Ba2Sr3In6 (P-6m2, No. 187)
functional: DFT-r2SCAN
remark: metallic, and in good metals electrons carry most of the heat
K/μ: 1.98
speed of sound (longitudinal): 3.08 km/s
shear wave velocity: 1.69 km/s
average sound speed v_avg: 1.88 km/s
Debye temperature: 172 K
lower limit of lattice thermal conductivity: 0.34 W/(m·K)